First-principles data

triclinic RbAg₂ZrBr₈ [#2]
functional: r²SCAN+rVV10
formation energy from the elements: -1.13 eV per atom

monoclinic Sc₄GeSe₂S [#10]
functional: DFT (r2SCAN)
formation energy from the elements: -1.72 eV per atom

Pd4Ag2Au3 [C2/m]
functional: DFT (r2SCAN)
formation energy from the elements: -0.11 eV per atom

cubic Rb₂PaUSe₆ [#225]
functional: r²SCAN+rVV10
formation energy from the elements: -1.50 eV per atom

triclinic Pt₂Au₁₃ [#2]
functional: DFT (r2SCAN)
formation energy from the elements: 0.01 eV per atom

orthorhombic Y₂PtAu [#38]
functional: DFT (r2SCAN)
formation energy from the elements: -1.15 eV per atom

tetragonal MgGa [#123]
functional: DFT (r2SCAN)
formation energy from the elements: -0.13 eV per atom
experiment: MgGa (I41/a): formation enthalpy -21.07 kJ/mol (derived from measured fusion and liquid mixing enthalpies, fusion and mixing calorimetry)

La2SnF8 [C2/m]
functional: DFT (r2SCAN)
formation energy from the elements: -3.87 eV per atom

triclinic Ag₆In₂Sn [#2]
functional: DFT (r2SCAN)
formation energy from the elements: -0.01 eV per atom

hexagonal Sc₂AuC [#194]
functional: DFT (r2SCAN)
formation energy from the elements: -0.71 eV per atom

alpha2-Au₃Zn
functional: DFT (r2SCAN)
formation energy from the elements: -0.15 eV per atom

Ta4FeSi [P4/mcc]
functional: DFT (r2SCAN)
formation energy from the elements: -0.31 eV per atom

cubic NbFe₄Pt [#216]
functional: DFT (r2SCAN)
formation energy from the elements: -0.19 eV per atom

rhombohedral K₄Ce₃DyS₈ [#166]
functional: r²SCAN+rVV10
formation energy from the elements: -2.15 eV per atom

Ca2Os2O7 [C2]
functional: DFT (r2SCAN)
formation energy from the elements: -2.02 eV per atom

hexagonal Ca₃RuN₃ [#176]
functional: DFT (r2SCAN)
formation energy from the elements: -0.81 eV per atom

trigonal Sr₂ZnH₆ [#164]
functional: DFT (r2SCAN)
formation energy from the elements: -0.44 eV per atom

tetragonal FrLi₂Te₂ [#129]
functional: r²SCAN+rVV10
formation energy from the elements: -1.06 eV per atom

monoclinic Mg₈GaSn₂ [#12]
functional: DFT (r2SCAN)
formation energy from the elements: -0.09 eV per atom

trigonal BaCaMgBr₆ [#163]
functional: r²SCAN+rVV10
formation energy from the elements: -2.14 eV per atom

triclinic KRu₂(P₂O₇)₂ [#2]
functional: DFT (r2SCAN)
formation energy from the elements: -2.03 eV per atom

orthorhombic Mo₁₃Cr₃ [#38]
functional: DFT (r2SCAN)
formation energy from the elements: 0.09 eV per atom

cubic CaCoP [#198]
functional: DFT (r2SCAN)
formation energy from the elements: -0.80 eV per atom

monoclinic HfVSe₄ [#10]
functional: r²SCAN+rVV10
formation energy from the elements: -1.14 eV per atom

monoclinic Hf₂Ti₃C₄ [#12]
functional: DFT (r2SCAN)
formation energy from the elements: -0.94 eV per atom

orthorhombic Cs₂FeSnBr₆ [#71]
functional: r²SCAN+U+rVV10
formation energy from the elements: -1.35 eV per atom

tetragonal MgPt₂Au [#123]
functional: DFT (r2SCAN)
formation energy from the elements: -0.55 eV per atom

hexagonal YNi₃Si₂ [#194]
functional: DFT (r2SCAN)
formation energy from the elements: -0.74 eV per atom

Sr3Ca12La [P4/mmm]
functional: DFT (r2SCAN)
formation energy from the elements: 0.02 eV per atom

La7Pt2Ag2 [Imm2]
functional: DFT (r2SCAN)
formation energy from the elements: -0.56 eV per atom

tetragonal ScTiAg₄Al₂ [#123]
functional: DFT (r2SCAN)
formation energy from the elements: -0.20 eV per atom

triclinic LiMn(SO₄)F [#2]
functional: r²SCAN+U
formation energy from the elements: -2.17 eV per atom